Calculated properties

According to non-SCC DFTB (tight binding), monoclinic SiO2 (C2) (+2% biaxial strain in the (001) plane, other dimensions held) has an E(ε) − E(0) of 6.105 meV per atom and an average of the two in-plane principal stresses (tension taken as positive) of 2.983 GPa.
According to MACE-MPA-0+D3(BJ) (machine-learned potential), a 2D sheet of tungsten molybdenum sulfide WMoS4 (+1% biaxial strain in its plane) has an E(ε) − E(0) of 3.490 meV per atom and an avg. in-plane σ2D (tension > 0) of 1.881 N/m.
According to SevenNet-l3i5 (machine-learned potential), cubic W3Re intermetallic (Pm-3n) (-3% biaxial strain in the (001) plane) has an E(ε) − E(0) of 49.36 meV per atom and an average of the two in-plane principal stresses (tension taken as positive) of -16.98 GPa.
At the GFN1-xTB (tight binding) level, trigonal Ga2AlP2As (P3m1) (-1% uniaxial strain along [1-100]) shows an E(ε) − E(0) of 0.590 meV per atom and an axial stress under uniaxial loading (tensile positive) of -0.891 GPa.